First-principles data

[PBEsol on HSE06 geometries] rutile SnO2 (P42/mnm), Cd on Sn's site, charge -1, spin 1/2, about C2h symmetry, nucleus: Cd with 6 O at 2.15 to 2.23 Å, part of the defect, 2.15 Å from the atom with the most spin (remark: the isotropic part lacks core polarization): isotropic part of the hyperfine interaction with cadmium-111 = 198 MHz, b(¹¹¹Cd) [A∥ = a + 2b] = -64.2 MHz